DFT results

NaCd2ScSe3S (space group Cm); PBEsol; enthalpy of formation -0.96 eV per atom